Experiment gives ZrNi (Cmcm) a cohesive energy of 5.88 eV per atom (B33 (CrB type)). Calculations on B33 ZrNi with r2SCAN+rVV10 yield a theoretical density of 7.60 g/cc, a decomposition energy ΔE$_{d}$ (compound minus competing phases) of -65 meV per atom, an E$_{coh}$ of 5.90 eV/atom and a density of states at the Fermi level of 0.48 per eV per atom.

Calculations on Nb$_{2}$O$_{2}$F$_{3}$ in C2/c, no. 15 with r2SCAN yield a theoretical density of 5.05 g/cc, a decomposition energy ΔE$_{d}$ (compound minus competing phases) of -15 meV per atom and an E$_{coh}$ of 6.06 eV/atom.

With r2SCAN+rVV10, we obtain for AgPt2Se4 in Fd-3m a theoretical density of 8.80 g/cc, a decomposition energy ΔE$_{d}$ (compound minus competing phases) of 71 meV per atom, an E$_{coh}$ of 4.05 eV/atom and a density of states at the Fermi level of 0.63 per eV per atom.

Calculations on Cu$_{7}$PS$_{6}$ in P2$_{1}$3, no. 198 with r2SCAN yield a theoretical density of 4.99 g/cc, a decomposition energy ΔE$_{d}$ (compound minus competing phases) of 46 meV per atom and an E$_{coh}$ of 3.72 eV/atom.

Calculations on Zr6PtSn in Pm-3 with r2SCAN yield a theoretical density of 8.47 g/cc, a decomposition energy ΔE$_{d}$ (compound minus competing phases) of 22 meV per atom, an E$_{coh}$ of 5.88 eV/atom and a density of states at the Fermi level of 1.08 per eV per atom.

Calculations on Ho$_{3}$RhO$_{6}$ in R$\bar{3}$, no. 148 with r2SCAN yield a theoretical density of 8.59 g/cc and a decomposition energy ΔE$_{d}$ (compound minus competing phases) of 30 meV per atom.

With r2SCAN, we obtain for La$_{7}$Nb$_{24}$VO$_{72}$ in P1, no. 1 a theoretical density of 5.03 g/cc, a decomposition energy ΔE$_{d}$ (compound minus competing phases) of 34 meV per atom and an E$_{coh}$ of 6.83 eV/atom.

Calculations on CaLa$_{2}$CoO$_{6}$ in R$\bar{3}$, no. 148 with r2SCAN yield a theoretical density of 6.15 g/cc, a decomposition energy ΔE$_{d}$ (compound minus competing phases) of 17 meV per atom and an E$_{coh}$ of 6.02 eV/atom.

With r2SCAN, we obtain for Cu$_{2}$BeSiTe$_{4}$ in I$\bar{4}$, no. 82 a theoretical density of 5.59 g/cc, a decomposition energy ΔE$_{d}$ (compound minus competing phases) of 8 meV per atom and an E$_{coh}$ of 3.37 eV/atom.

With r2SCAN, we obtain for Ti$_{4}$PdZn in P4/mmm, no. 123 a theoretical density of 6.29 g/cc, a decomposition energy ΔE$_{d}$ (compound minus competing phases) of -5 meV per atom, an E$_{coh}$ of 4.37 eV/atom and a density of states at the Fermi level of 0.70 per eV per atom.

Calculations on Ba$_{2}$ZnSb$_{2}$ in Ibam, no. 72 with r2SCAN yield a theoretical density of 5.35 g/cc, a decomposition energy ΔE$_{d}$ (compound minus competing phases) of -64 meV per atom and an E$_{coh}$ of 3.20 eV/atom.

With r2SCAN, we obtain for KPO$_{2}$NH in R$\bar{3}$, no. 148 a theoretical density of 2.49 g/cc, a decomposition energy ΔE$_{d}$ (compound minus competing phases) of -31 meV per atom and an E$_{coh}$ of 4.53 eV/atom.

As measured, TiTeSe (CdI2 type, P-3m1) has a density of 5.79 g/cm³ (X-ray diffraction). Calculations on TiTeSe in P3m1 with r2SCAN+rVV10 yield a theoretical density of 5.66 g/cc, a decomposition energy ΔE$_{d}$ (compound minus competing phases) of -8 meV per atom, an E$_{coh}$ of 4.43 eV/atom and a density of states at the Fermi level of 0.34 per eV per atom.

In experiments on NbS2 (R3m), the density is 4.4 g/cm³ (rhombohedral, 298 K). Calculations on 3R-niobium disulphide with r2SCAN+D4 yield a theoretical density of 4.36 g/cc and a decomposition energy ΔE$_{d}$ (compound minus competing phases) of -2 meV per atom.

Calculations on chalcopyrite ZnSiSb$_{2}$ with r2SCAN+rVV10 yield a theoretical density of 5.16 g/cc and an E$_{coh}$ of 3.02 eV/atom.

With r2SCAN+rVV10, we obtain for Gd$_{2}$BiI$_{2}$ in P$\bar{3}$m1, no. 164 a theoretical density of 7.17 g/cc, a decomposition energy ΔE$_{d}$ (compound minus competing phases) of 15 meV per atom, an E$_{coh}$ of 4.15 eV/atom and a density of states at the Fermi level of 0.39 per eV per atom.

With r2SCAN, we obtain for ScWB$_{3}$ in Cmcm, no. 63 a theoretical density of 8.74 g/cc, a decomposition energy ΔE$_{d}$ (compound minus competing phases) of 39 meV per atom, an E$_{coh}$ of 6.84 eV/atom and a density of states at the Fermi level of 0.16 per eV per atom.

With r2SCAN, we obtain for La$_{4}$TeS$_{3}$ in R$\bar{3}$m, no. 166 a theoretical density of 5.87 g/cc, a decomposition energy ΔE$_{d}$ (compound minus competing phases) of 12 meV per atom, an E$_{coh}$ of 5.63 eV/atom and a density of states at the Fermi level of 0.44 per eV per atom.

Calculations on InTeS in P2$_{1}$/c, no. 14 with r2SCAN+rVV10 yield a theoretical density of 5.50 g/cc, a decomposition energy ΔE$_{d}$ (compound minus competing phases) of 58 meV per atom and an E$_{coh}$ of 3.24 eV/atom.

With r2SCAN+rVV10, we obtain for Cs$_{2}$ZrSe$_{3}$ in Cmcm, no. 63 a theoretical density of 4.47 g/cc, a decomposition energy ΔE$_{d}$ (compound minus competing phases) of -83 meV per atom and an E$_{coh}$ of 4.25 eV/atom.

Calculations on La$_{3}$Sn in Pm$\bar{3}$m, no. 221 with r2SCAN yield a theoretical density of 6.91 g/cc, a decomposition energy ΔE$_{d}$ (compound minus competing phases) of -2 meV per atom, an E$_{coh}$ of 4.32 eV/atom and a density of states at the Fermi level of 1.24 per eV per atom.

Calculations on Gd$_{24}$Ga$_{7}$AlO$_{48}$ in Cm, no. 8 with r2SCAN yield a theoretical density of 7.59 g/cc, a decomposition energy ΔE$_{d}$ (compound minus competing phases) of 2 meV per atom and an E$_{coh}$ of 6.59 eV/atom.

Calculations on MgIn2SnAs4 in I-42m with r2SCAN+rVV10 yield a theoretical density of 5.03 g/cc, a decomposition energy ΔE$_{d}$ (compound minus competing phases) of 0 meV per atom and an E$_{coh}$ of 3.23 eV/atom.

With r2SCAN, we obtain for TmMn$_{6}$Ge$_{6}$ in P6/mmm, no. 191 a theoretical density of 8.26 g/cc, a decomposition energy ΔE$_{d}$ (compound minus competing phases) of 13 meV per atom and a density of states at the Fermi level of 0.24 per eV per atom.